Formula & Symmetry & Theory & Remark & Result \\
\hline
monoclinic HfMoSb4 & Cm, #8 & Boltzmann equation in r2SCAN & without scattering by electrons & ratio of the best direction's lattice thermal conductivity to the worst's at 300 K by the Boltzmann equation in r2SCAN 1.12; lattice thermal conductivity in its worst direction at 300 K by the Boltzmann equation in r2SCAN 7.04 W/(m K); mean lattice thermal conductivity in r2SCAN at 300 K 7.49 W/(m K) \\
monoclinic Li3MgAu2 & C2/m, #12 & r²SCAN & - & bulk modulus 51 GPa \\